1. methylated a-SiO<sub>2</sub> slab modeling SiOCH, bearing 2.8 Si-CH<sub>3</sub> groups and 1.4 OH groups per nm², reaction O-H* + Mo(cht)(CO)3 → O-Mo(CO)3(cht·H)* (Mo(cht)(CO)3 = tricarbonyl(cycloheptatriene)molybdenum), surface cell area 1.45 nm², p = 10 Pa: transition-state theory on HSE06-D3(BJ)//r²SCAN+rVV10 (remark: r2SCAN+rVV10 missed its lab check on sticking probabilities; a lower path may exist; a structure isn't fully relaxed; one patch of a glass that a learned potential made; the slab may have a lower form) Arrhenius E<sub>a</sub> of the reaction from the adsorbed state at 250 °C 0.89 eV, log10 of the forward rate constant from the adsorbed state (s⁻¹) at 250 °C 3.4, log10 of the reverse rate constant in s⁻¹ at 250 °C 6.5, log10 of the forward rate per site in s⁻¹ at 250 °C, ignoring the reverse reaction -3.4
2. amorphous Si<sub>3</sub>N<sub>4</sub> surface with 4.3 NH<sub>2</sub> nm⁻² and 4.3 NH nm⁻², reaction [C6H4N3]* + Mo(CO)6 → [C6H4N3]Mo(CO)5* + CO at a full inhibitor layer of benzotriazole (bound by benzotriazole + NH2* → C6H4N3* + NH3; 3.4 per nm²), less one molecule per cell,, surface cell area 1.16 nm², p = 10 Pa: transition-state theory on rev-vdW-DF2//r²SCAN+rVV10 (remark: not checked against measurements; an unconfirmed saddle; its edge-sharing tetrahedra may be unusually reactive; one patch of a glass that a learned potential made; the slab has a lower form; with estimated vibrations) Arrhenius E<sub>a</sub> of the reaction from the adsorbed state at 250 °C 1.38 eV, log10 of the forward rate constant from the adsorbed state (s⁻¹) at 250 °C -0.6, log10 of the reverse rate constant in s⁻¹ at 250 °C 9.5, lg of the reactive collision probability at the surface at 250 °C -12.9
3. bare W(110), reaction HBpin → B(pin)* + H* (HBpin = pinacolborane), 1.13 nm² cell, gas at 10 Pa: transition-state theory on optB88-vdW//r²SCAN+rVV10 (remark: r2SCAN+rVV10 missed its lab check on sticking probabilities) Arrhenius E<sub>a</sub> of the reaction from the adsorbed state at 250 °C 0.06 eV, log10 of the forward rate constant from the adsorbed state (s⁻¹) at 250 °C 12.8, log10 of the reverse rate constant in s⁻¹ at 250 °C 10.3, lg of the reactive collision probability at the surface at 250 °C 0.0
4. bare ruthenium(0001), reaction Hf(MeCp)2Me(OMe) → C14H19HfO* + H* (by C-H scission; Hf(MeCp)2Me(OMe) = methoxo(methyl)bis(methylcyclopentadienyl)hafnium) at a full inhibitor layer of butylphosphonic acid (bound by BuPO3H2 → PC4H10O3* + ½ H2; 5.7 per nm²), less one molecule per cell,, surface cell area 1.57 nm², p = 10 Pa: transition-state theory on optB88-vdW//r²SCAN+rVV10 (remark: not checked against measurements; a higher saddle may lie on the way; an unconfirmed saddle; the reference layer relaxed to a lower form; with estimated vibrations) Arrhenius E<sub>a</sub> of the reaction from the adsorbed state at 250 °C 2.96 eV, log10 of the forward rate constant from the adsorbed state (s⁻¹) at 250 °C -18.0, lg of the reactive collision probability at the surface at 250 °C -27.4
5. non-crystalline Al<sub>2</sub>O<sub>3</sub> with 7.2 surface OH groups per square nanometer, reaction O-H* + MoCl5 → O-MoCl4* + HCl at a full inhibitor layer of HCOOH (bound by HCOOH + OH* → CHO2* + H2O; 4.5 per nm²), surface cell area 1.11 nm², p = 10 Pa: transition-state theory on r²SCAN+rVV10 (remark: not checked against measurements; an unconfirmed saddle; one patch of a glass that a learned potential made; other bonds change too; the slab has a lower form; with estimated vibrations) Arrhenius E<sub>a</sub> of the reaction from the adsorbed state at 400 °C 2.15 eV, log10 of the forward prefactor in s⁻¹ at 400 °C, with the adsorbed state as the initial state 13.2, log10 of the forward rate constant from the adsorbed state (s⁻¹) at 400 °C -2.9, log10 of the reverse rate constant in s⁻¹ at 400 °C 6.6, lg of the reactive collision probability at the surface at 400 °C -11.5
6. bare copper(111), reaction AlCl3 → AlCl2* + Cl*, surface cell area 0.88 nm², p = 10 Pa: transition-state theory on r²SCAN+rVV10 (remark: this method missed its lab check on sticking probabilities) Arrhenius E<sub>a</sub> of the reaction from the adsorbed state at 250 °C 0.18 eV, log10 of the forward prefactor in s⁻¹ at 250 °C, with the adsorbed state as the initial state 12.5, log10 of the forward rate constant from the adsorbed state (s⁻¹) at 250 °C 10.8, log10 of the reverse rate constant in s⁻¹ at 250 °C 11.2, log10 of the forward rate per site in s⁻¹ at 250 °C, ignoring the reverse reaction 4.3
7. clean TiN(100) surface, reaction MoO2Cl2 → MoO2Cl* + Cl* at a full inhibitor layer of acetylacetone (enol) (bound by Hacac → C5H7O2* + ½ H2; 3.4 per nm²), surface cell area 1.78 nm², p = 10 Pa: transition-state theory on r²SCAN+rVV10 (remark: not checked against measurements; the adsorbed precursor is ionized, so this holds only at about one per cell; with estimated vibrations) Arrhenius E<sub>a</sub> of the reaction from the adsorbed state at 400 °C 1.21 eV, log10 of the forward prefactor in s⁻¹ at 400 °C, with the adsorbed state as the initial state 10.5, log10 of the forward rate constant from the adsorbed state (s⁻¹) at 400 °C 1.5, log10 of the forward rate per site in s⁻¹ at 400 °C, ignoring the reverse reaction -3.7